DFT results

When magnesium hexafluorostannate (MgSnF6) in #148 is calculated with DFT-r2SCAN, the ab-plane effective electron mass is 0.70 m_e and the conduction-band effective mass along c is 0.65 m_e.

We ran DFT-r2SCAN on MgNiPdZn in #119 and found that its Ni 3d projected DOS at the Fermi level (states/eV per Ni atom) is 0.28, its Pd 4d projected DOS at the Fermi level (states/eV per Pd atom) is 0.087 and its Zn 3d projected DOS at the Fermi level (states/eV per Zn atom) is 0.007.